With hybrid DFT (HSE06), we obtain for In2Ga3Al3As8 (P3m1) (P3m1 atomic arrangement with 0% mixed pairs) a mass per unit volume of 4.803 g/cc, an average distance from each atom to its closest neighbor of 2.480 angstrom, an a of 4.076 angstrom and a lattice constant c of 26.89 angstrom. Calculations on Sn4SbAs2 (P1) with DFT-PBEsol yield a mass per unit volume of 6.016 g/cc, an average distance from each atom to its closest neighbor of 2.729 angstrom, an a of 7.332 angstrom, a b of 7.373 angstrom and a lattice constant c of 8.218 angstrom. With DFT-PBEsol, we obtain for CoRu2Sb (Fm-3m) a mass per unit volume of 11.19 g/cc, an average distance from each atom to its closest neighbor of 2.642 angstrom, an a of 6.103 angstrom and a Co-site bond length averaged over the 8 nearest neighbours of 2.642 angstrom. Calculations on Pb2P2O5 (Immm) with DFT (r2SCAN) yield a mass per unit volume of 5.271 g/cc, an average distance from each atom to its closest neighbor of 1.828 angstrom, an a of 4.063 angstrom, a b of 5.633 angstrom, a lattice constant c of 15.31 angstrom and a P-site bond length averaged over the 3 nearest neighbours of 1.655 angstrom.